First-principles data

1. Co2Al2Ge (space group P-3m1): r²SCAN average DOS within approximately ±0.2 eV of the Fermi level 0.606 states/eV per atom
2. Cd3Te2Cl2 (space group I213), on the lattice of Hg3Te2Cl2: HSE06 calculated E_g 2.4 eV
3. tetragonal GaHfIr2 (space group I4/mmm), -0.8% biaxial strain in the (001) plane: PET-OMat-S (machine-learned potential) strain energy per atom 1.739 meV per atom, average of the two in-plane principal stresses (tension taken as positive) -2.208 GPa
4. orthorhombic BeCl3Cs (space group Cmc2_1): DD-RSH-CAM calculated E_g 9.2 eV
5. tetragonal GaInMgTe4 (space group I-4): M05-2X calculated lowest direct bandgap 4.333 eV
6. trigonal O2SeSr2TeZn2 (space group P3m1): GGA-PBEsol harmonic mean of the directional hole effective masses 0.304 mₑ, Voigt–Reuss–Hill shear modulus 27.53 GPa, Hill-averaged Young's modulus 70.99 GPa, elastic modulus C11 106.3 GPa, elastic modulus C12 49.02 GPa
7. trigonal Cl4Ir4O3S (space group P3m1): r2SCAN+D3(BJ) harmonic mean of the directional hole effective masses 1.788 mₑ, highest Gamma-point phonon wavenumber of the calculated cell 515.3 cm-1
8. trigonal Al3B2InSb6 (space group P3m1): r2SCAN+D4 atomic volume 26 A^3/atom
9. tetragonal AlHf4Pb (space group I422): GGA-PBEsol elastic modulus C33 232.5 GPa, elastic modulus C44 85.68 GPa, VRH Poisson's ratio 0.265, aggregate compressional wave velocity V_P 4.076 km s⁻¹, transverse sound velocity v_t of the polycrystalline aggregate 2.306 km s⁻¹, Debye temperature from elastic wave velocities 276.4 K
10. A15 GaV3: HSE06 atomic volume 13 A^3/atom
11. trigonal AlGeP (space group P3m1): PET-MAD-S 1.6 (machine-learned potential) Voigt–Reuss–Hill shear modulus 43.49 GPa, Hill-averaged Young's modulus 109.3 GPa, elastic modulus C11 140.3 GPa, elastic modulus C12 47.10 GPa, elastic modulus C13 35.73 GPa, elastic modulus C33 154.7 GPa
12. monoclinic K2Mg2SnTe4 (space group C2/m): MS1 formation enthalpy -0.9 eV atom⁻¹
13. orthorhombic AlAuInSc (space group Pmmm): WC calculated E_g 0.0 eV
14. Zr2NiSi2 (space group Immm): HSE06 average DOS within approximately ±0.2 eV of the Fermi level 0.468 states/eV per atom
15. Co3Si (space group Pm-3m), +1.5% biaxial strain in the (111) plane, other dimensions held: HISS average DOS within approximately ±0.2 eV of the Fermi level 0.148 states/eV per atom, spin polarisation near the Fermi level 74.84 %, max. atomic spin moment m_s 1.730 μB, strain energy per atom 6.578 meV per atom, average of the two in-plane principal stresses (tension taken as positive) 5.825 GPa
16. rhombohedral BiGaMg2O6 (space group R3): AM05 harmonic mean of the directional hole effective masses 1.954 mₑ